Simulation summary

trigonal Sn4Te5 (P-3m1, trigonal) / v2-sregTM / D(E) averaged from about 0.4 eV below to about 0.4 eV above EF 0.482 states/eV per atom
monoclinic Cu2CdSiSSe3 (Cm, monoclinic) / r2SCAN / atomic volume 22 Å³/atom
InAl3As3Sb (Cm), (010) surface, 4.2 Å film / HSE06 / calculated minimum vertical band gap 2.587 eV
H3SBr (R3m), neutral H vacancy, 35-atom cell / DSH / calculated widest DOS gap near the Fermi level EF 3.563 eV / calculated E_LUMO − E_HOMO 3.108 eV / net magnetic moment of the simulation cell (spin only) 1 μ_B / largest local spin magnetic moment μ_spin 0.322 μ_B
orthorhombic Pd3S (Cmcm, orthorhombic) / HSE06 / calculated band gap Eg 0.0 eV
cubic Mo3Al2C (P4132, cubic), Hg_Al defect, 1 of 8 replaced / PBEsol / D(E) averaged from about 0.4 eV below to about 0.4 eV above EF 0.632 states/eV per atom
delta′-niobium nitride (P63/mmc, hexagonal), W_Nb defect, 1 of 18 replaced / PBEsol / substitution energy 2.0 eV
cubic Cs2TlRhCl6 (Fm-3m, cubic), Te_Cl defect, 1 of 24 replaced / r2SCAN / net magnetic moment of the simulation cell (spin only) 1 μ_B / largest local spin magnetic moment μ_spin 0.376 μ_B
hexagonal Mg3Ni2PdGa3 (P-6, hexagonal) / r2SCAN / atomic volume 15 Å³/atom
cubic Cs3NbPo4 (I-43m, cubic) / HSE06 / calculated band gap Eg 1.7 eV
orthorhombic ScZr2NbC4 (Imma, orthorhombic) / r2SCAN / atomic volume 12 Å³/atom
tetragonal ZnAlGaSiAs4 (I-4, tetragonal) / PBEsol / E_form -0.3 eV per atom
monoclinic K2CaBr4(100) (C2/m, monoclinic), t_film = 6.1 Å / r2SCAN / calculated band gap Eg 5.0 eV
monoclinic Ba3MoO6(010) (C2/m, monoclinic), t_film = 12.1 Å / HSE06 / avg. NN distance rNN 2.117 Å / z_max − z_min of the slab's atomic positions 11.46 Å / shortest nearest-neighbor distance 1.761 Å
tetragonal InAlS2(100) (I4/mcm, tetragonal), t_film = 7.8 Å / r2SCAN / electron affinity (EA) 5.0 eV
MnFe2Pt8 (C2/m) / PBEsol+DMFT / calculated band gap Eg 0.0 eV